Calculations on the point defect S_O in monoclinic zirconium(IV) oxide (#14) (charge +3, spin 1/2, on the O site with 3 Zr at a mean 2.09 Å, about C1 symmetry, nucleus: Zr with 6 O at 2.03 to 2.30 Å and 1 S at 2.98 Å, 2.98 Å from the atom with the most spin) with PBEsol on HSE06 geometries (remark: this charge is never the stable one; the isotropic part lacks core polarization) yield a Zr-91 spin-dipolar hyperfine constant A_dip (A∥ = A_iso + 2A_dip) of -3.73 MHz.